Task: estimate the MVS result for PdAu2Sn4 (R-3m) ([0001] axis strained by +3%, remaining dimensions unchanged).
Answer: density of states within about 0.2 eV of the Fermi level 0.385 states/eV per atom

Task: estimate the r2SCAN+D3(BJ) result for MgSc2SiN4 (I-42m).
Answer: volume 12.4 Å³ per atom

Task: estimate the vdW-DF3-opt1 result for MgHg2Zn3Te6 (P3m1) (-1.2% uniaxial strain along [0001]).
Answer: energy relative to the unstrained cell 1.081 meV/atom and uniaxial stress, positive in tension -0.807 GPa

Task: estimate the DFT-r2SCAN result for CsInF2Cl2 (P4/mmm).
Answer: median energy of the optical transitions 11.02 eV

Q: What does DFT-HSE06 give for Sr2AgMg (P4/mmm) (in the unit cell of Sr2AgZn)?
A: The calculated band gap is 0.00 eV.

Q: What does DFT (LDA) give for RbCdP (P4/nmm)?
A: The mean electron mass is 0.10 electron masses.

Task: estimate the mBJ result for NiC2N2S2 (C2/m).
Answer: net moment 0.29 μB per atom

Task: estimate the DFT (LDA) result for HfRu2In (P4/mmm).
Answer: density of states within about 0.2 eV of the Fermi level 0.577 states/eV per atom and mean Fermi velocity 4.190 10⁵ m/s